DFT results

DFT-LDA gives VCrW₆ intermetallic (space group Pmmm) (1/1 SL) a density of states within about 0.4 eV of the Fermi level of 0.519 states/eV per atom.
r2SCAN meta-GGA gives Y₃PtZn₂ intermetallic (space group P4/mmm) a volume of 22.0 Å³ per atom.
r2SCAN meta-GGA predicts that MgAl₂Se₄ (magnesium aluminum selenide) (space group I4̄) has an energy of formation of -1.17 eV per atom.
DFT (PBEsol) predicts that HgAs2 (space group P63/mmc) has a density of 8.377 g/cm³, a mean distance to the nearest neighbour of 2.724 Å, a lattice constant a of 3.648 Å, a lattice constant c of 12.06 Å and a mean distance from As to its 3 nearest neighbours of 2.518 Å.